## ordered ScAs<sub>0.25</sub>P<sub>0.75</sub> in Cmmm, no. 65
DFT (r2SCAN) results
phonon energy below which half of the resistivity at 77 K lies: 25 meV

## Y<sub>2</sub>Sn<sub>5</sub> in Pmmn, no. 59
DFT (r2SCAN) results
phonon energy below which half of the resistivity at 77 K lies: 12 meV

## La3NiPt2In3 in P-62m
PBEsol+SOC results
phonon energy below which half of the resistivity at 77 K lies: 10 meV

## Zr2Cd in I4/mmm
DFT (r2SCAN) results
phonon energy below which half of the resistivity at 77 K lies: 13 meV

## Li in Fm-3m
DFT (r2SCAN) results
phonon energy below which half of the resistivity at 77 K lies: 18 meV

## HfCo<sub>2</sub>Si<sub>2</sub> in I4/mmm, no. 139
DFT (r2SCAN) results
phonon energy below which half of the resistivity at 77 K lies: 14 meV

## La<sub>2</sub>IrAu<sub>3</sub>Ge<sub>4</sub> in P4mm, no. 99
PBEsol+SOC results
phonon energy below which half of the resistivity at 77 K lies: 7.2 meV

## Al5Ge in Cmmm
DFT (r2SCAN) results
phonon energy below which half of the resistivity at 77 K lies: 11 meV